Crystal & Space group & Functional & Volume [Å³/atom] \\
\hline
Ag$_{3}$LaSb$_{2}$ & P$\bar{3}$m1 & PET-OMat-S (machine-learned potential) & 24.0 \\
vacancy-ordered double perovskite Br$_{6}$Rb$_{2}$Ti & - & DFT-HSE06 & 33.9 \\
Co$_{3}$Fe$_{2}$Mn$_{2}$ & I4/mmm & DFT-PBEsol & 10.8 \\
BaSi$_{8}$Sr$_{3}$ & P$\bar{3}$m1 & DFT-PBEsol & 23.3 \\
AsIn$_{6}$NP$_{4}$ & R3 & DFT-HSE06 & 24.0 \\
INaNiO$_{6}$ & P312 & DFT-HSE06 & 12.3 \\
Sc4TaP4N & Immm & DFT-r2SCAN & 16.6 \\
CuMgSi$_{2}$SrZn & C2/m & DFT-r2SCAN & 19.0 \\